Simulation summary

| Crystal | Case | Theory | Remark | Result |
|---|---|---|---|---|
| defect complex of an oxygen vacancy and an added sulfur atom near the a-SiO2/a-InGaZnO4 heterointerface (model 2) | z = 1.2 Å into amorphous InGaZnO4, with z = 0 at interface 1 | HSE06 hybrid DFT | one site in one model; the defect moves or rebonds away from this site; a nearby site is lower; a lower structure may be missing; its depth differs with its charge; not checked against measurements | binding energy (positive if bound) relative to a free S atom (charge +2 before and after) 2.24 eV; binding energy (positive if bound) relative to a free S atom (Fermi level at the VBM of amorphous InGaZnO4) 2.24 eV; binding energy (positive if bound) relative to a free S atom (Fermi level at mid-gap of amorphous InGaZnO4) 2.24 eV |
| O vacancy with added S near the amorphous HfO2/amorphous In2O3 interface | z = 0.6 Å into amorphous In2O3, with z = 0 at interface 1 | HISS | one site in one model; not checked against measurements | binding energy (positive if bound) relative to a free S atom (charge 0 before and after) 3.41 eV; binding energy (positive if bound) relative to a free S atom (Fermi level at the CBM of amorphous In2O3) 3.41 eV |